MnFeAl (I4mm) by r2SCAN -> width of the hyperbolic region 0.00 eV, average imaginary part of the interband relative permittivity (800–2500 nm) 21